First-principles data

formula, space group, system, theory, remark, result
(0 1 0)-oriented Ta2O5 surface, Cmmm, 6.6 Å thick layer, PBE+rVV10L, doubtful: it includes the strain energy of another functional's geometry, surface formation energy 0.81 J/m^2
MoSTe, -, sheet, PBEsol, doubtful, E_vac − E_VBM 5.89 eV